formula	symmetry	case	theory	remark	result
initially clean InP(110) after adsorption of 10.9 H atoms per nm²	-	1.47 nm^2 surface supercell	r²SCAN+rVV10	a rebuilt layer, which a real surface needn't reach; this method missed its lab check on level shifts	shift of the vacuum level from the unmodified surface, relative to the potential deep in the slab 0.19 eV
amorphous oxide of In and Ga in the atomic ratio 2:1	-	Ga atom (bonded to 4 O; 2.51 Å from the defect) at an O vacancy holding one H (charge +1; as H on metal; the missing O was bonded to 1 In and 2 Ga; nearest metals Ga at 2.1 Å, Ga at 2.5 Å, In at 3.1 Å, Ga at 3.2 Å and Ga at 3.6 Å)	LAK on r²SCAN geometries	such values missed their lab check; a learned potential made the glass	nuclear quadrupole coupling constant C_Q of ⁷¹Ga -19.0 MHz
O/TiN(111) (1 ML in bulk-continuation N sites, 1/3 of the O present as OH)	-	C atom (in C6H20N3Sn, which has no bond to the surface; bonded to 3 H and N; one of 6 alike) of reacted Sn(NMe2)4 (split into C6H20N3Sn (with H2 from the slab, with no bond to the surface) and C2H7N (with H from the slab, with no bond to the surface)), surface coverage 1.08 nm⁻²	r²SCAN+rVV10	an idealized termination; other products may be lower	d_min(C–H) 1.09 Å; length of the longest carbon–hydrogen bond 1.10 Å; bond length d(C-N) 1.47 Å; perpendicular height above the outermost heavy atom of the adsorbate-free substrate 2.7 Å
(Ga, Y)-codoped w-AlN with Ga on 8.33% and Y on 8.33% of cation sites	-	zero stress, one Al40Ga4Y4N48 special quasirandom structure (SQS)	r²SCAN+rVV10	-	average volume per cation 21.95 Å3; ratio of the c to the a lattice parameter 1.595; mean internal coordinate u 0.3829
O-deficient, Gd-doped monoclinic HfO2 (P21/c), 12.5% of cation sites holding Gd and 3.12% of O sites empty for charge neutrality	-	zero stress, one Hf28Gd4O62 special quasirandom structure (SQS)	r²SCAN+rVV10	not checked against measurements	mean electronic dielectric constant 4.48
reaction between H3PO4 and Si(OH)3(OSiF3) in aqueous solution giving SiF3(OP(O)(OH)2) and Si(OH)4	-	purely implicit solvation in pure water, undissociated molecules at 1 M	DLPNO-CCSD(T)/CBS//B3LYP-D4 plus ωB97M-V/SMD solvation	checked against only a few measurements	free energy of reaction ΔGr (T = 25 °C) 24.0 kJ/mol
w-InN	-	In-site Sn (Sn_{In}), +1 charge state, excluding phonon scattering by free carriers, isotropic average	HSE06 (partly with r²SCAN force constants) + T-matrix and Boltzmann transport	the same calculation in r2SCAN missed its lab check on dopants that give free carriers; the defect's scattering is probably a little low	defect density required to reduce the lattice thermal conductivity by 10% at room temperature 4.4e+19 cm^-3; defect density required to reduce the lattice thermal conductivity by 50% at room temperature 7.9e+20 cm^-3
amorphous InGaZnO4 quenched at 270 K/ps	-	Zn atom (bonded to 4 O at 1.91 to 2.03 Å), quenched structure 7, no defects	r²SCAN	such values missed their lab check; a learned potential made the glass	QCC C_Q for Zn-67 18.2 MHz; asymmetry ηQ of the quadrupole coupling tensor 0.63
clean Si(100)-p(2×2) surface with asymmetric dimers	-	surface Si atom (bonded to 3 Si, and to S of the adsorbate; 0.5 Å below the adsorbate-free surface's top heavy atom) beside intact adsorbed EtSH, surface coverage 0.85 nm⁻²	HSE06 ΔSCF on r²SCAN+rVV10 geometries	its lab check passed, but had no case like this; at best metastable, as a reacted form is lower	Si 2p3/2 XPS peak position on a binding-energy scale zeroed at the adsorbate-free surface's vacuum level and calibrated with one measured line 104.95 eV; EB(Si 2p3/2) − EB(substrate Si 2p3/2) 0.66 eV
amorphous oxide of In and Ga in the atomic ratio 1:1	-	Ga atom (with a share of the trapped electrons; neighbours O at 1.86, 1.87 and 1.94 Å; nearest metal In at 2.53 Å; 2.6 Å from the defect) at interstitial H (charge -1; as a hydroxyl; nearest metals Ga at 2.6 Å, In at 2.6 Å, In at 2.6 Å, In at 2.7 Å and In at 3.2 Å)	r²SCAN	a learned potential made the glass; it may ionize in a larger cell; metals trap two of the electrons, and in HSE06 such forms are almost never as stable as charge +1	change in s-orbital occupation in the atomic sphere relative to the same atom in the defect-free structure 0.11
Rh(CH2CHCH2)(CO)2/SiH3N(CH3)2 thermal ALD process for RhSi on Si-terminated RhSi(011) (MnP type, b < a < c setting)	-	doses: 10 Pa for 2 s then 100 Pa for 10 s, with 5 s purges	a mean-field microkinetic model on RPBE//rev-vdW-DF2 (worse than guessing on published processes)	this model missed its lab check; growth from the precursor alone may be false; the model has no sink for the precursor's carbon, so any that stays limits growth; no growth of RhSi, with solid SiC favoured; that may be false, as this functional puts deposition too far uphill	net Rh deposition per ALD cycle at 100 °C 0.11 atoms/nm²; net Si deposition per ALD cycle at 100 °C 0.15 atoms/nm²
NiAl	Pm-3m	randomly placed interstitial O atoms, 2.8 per 100 lattice sites	GGA-PBEsol	not fully relaxed	N(EF) 0.39 states/(eV atom)
the gas-phase dissociative electron attachment e⁻ + InCl2(OtBu) → InCl(OtBu) + Cl⁻	-	-	B2GP-PLYP-D3(BJ)//ωB97X-D3(BJ)	not checked against measurements	minimum energy thermochemically required for the reaction at 0 K 0.16 eV
B at the Σ9 (114)[1-10] symmetric tilt grain boundary in bcc Mo	-	interstitial, 1.19 solute atoms per nm²	LAK + Landauer transport	the same calculation in r2SCAN missed its lab check on pure metals' clean boundaries	excess specific resistance relative to the clean boundary -0.026 fΩ m²; RA 0.931 fΩ m²; mean electron reflection probability 52.5 %; specific Landauer conductance (per unit area) 0.5637 ×10¹⁵ S/m²
slab model of the orthorhombic Pca21 ZrO2 (011) surface (free-standing, 8 cation layers)	-	polar c axis, coverage of 1 H2O per 38 Å² on each face	r²SCAN+rVV10	not checked against measurements; it may have no barrier to the lower form; only metastable	mean bond distance to the cations for 2-coordinate OH on the negatively polarised face 2.22 Å; mean net charge from Bader analysis of OH with 2 cation neighbours on the polarisation's negative face -0.71 e
AuAl	#11	exact stoichiometry, axes chosen so that β = 92°	PBEsol + transition-state theory with r²SCAN vibrations	the same calculation in r2SCAN missed its lab check on diffusion in compounds; a lower path may exist	Arrhenius activation energy at 300 °C of the net-transport (not tracer) diffusivity of whole formula units (across (001)) 2.25 eV; log10 of the net-transport (not tracer) diffusivity of whole formula units in cm²/s at 100 °C (across (001)) -30.7; log10 of the net-transport (not tracer) diffusivity of whole formula units in cm²/s at 300 °C (across (001)) -20.1; log10 of the net-transport (not tracer) diffusivity of whole formula units in cm²/s at 400 °C (across (001)) -17.2